Simulation summary

* Si vacancy near the interface of SiO2 on Si(001) under 1.5% biaxial tension, 2.1 Å into the Si from interface 1, at a site bonded to 4 Si: HSE (remark: one site in one model; a metastable level; the defect moves or rebonds away from this site; includes a wider rearrangement of the stack; this method missed its lab check) ε(+1/0) − E_VBM, a-SiO2 3.57 eV, trap depth below the conduction band of amorphous SiO2, +1/0 transition 3.90 eV